Computed values

* K$_{2}$SmHoTe$_{4}$ (P2/m, no. 10): r2SCAN+rVV10 mean Bader basin volume (K) 22.2 Å³, mean Bader basin volume (Sm) 20.0 Å³, mean Bader basin volume (Ho) 17.6 Å³, mean Bader basin volume (Te) 50.0 Å³
* Y$_{2}$CuSb$_{4}$ (P$\bar{4}$m2, no. 115): r2SCAN+rVV10 mean Bader basin volume (Y) 16.4 Å³, mean Bader basin volume (Cu) 15.6 Å³, mean Bader basin volume (Sb) 31.6 Å³
* Sr$_{3}$CeS$_{7}$ (Imm2, no. 44): r2SCAN+rVV10 mean Bader basin volume (Sr) 18.7 Å³, mean Bader basin volume (Ce) 17.6 Å³, mean Bader basin volume (S) 28.7 Å³
* La$_{8}$Ir$_{3}$PtTe$_{4}$ (R$\bar{3}$m, no. 166): r2SCAN+rVV10 mean Bader basin volume (La) 22.8 Å³, mean Bader basin volume (Ir) 33.3 Å³, mean Bader basin volume (Pt) 33.6 Å³, mean Bader basin volume (Te) 41.4 Å³
* CaNi4Ga2 (P42/mnm): DFT (r2SCAN) mean Bader basin volume (Ca) 12.5 Å³, mean Bader basin volume (Ni) 13.8 Å³, mean Bader basin volume (Ga) 15.3 Å³
* ZnCrPuO$_{6}$ (P$\bar{3}$1c, no. 163): r2SCAN+U mean Bader basin volume (Zn) 9.1 Å³, mean Bader basin volume (Cr) 7.4 Å³, mean Bader basin volume (Pu) 13.1 Å³, mean Bader basin volume (O) 12.1 Å³
* Ta5Ni4P4 (I4/m): DFT (r2SCAN) mean Bader basin volume (Ta) 13.7 Å³, mean Bader basin volume (Ni) 10.8 Å³, mean Bader basin volume (P) 14.9 Å³
* LiGeF3 (R-3): r2SCAN+rVV10 mean Bader basin volume (Li) 2.8 Å³, mean Bader basin volume (Ge) 21.4 Å³, mean Bader basin volume (F) 14.1 Å³